Simulation summary

PdAl [R-3m] by r2SCAN meta-GGA -> elastic stiffness c33 289.6 GPa, elastic stiffness c44 47.00 GPa, νH 0.359, polycrystalline longitudinal sound velocity 5.595 km/s, polycrystalline shear wave velocity 2.624 km/s, ΘD (elastic) 363.1 K
Ga2SbTe2Se2 [Cm] by PET-MAD-S 1.6 (machine-learned potential) -> highest Γ-point phonon frequency of the simulation cell 260.4 cm-1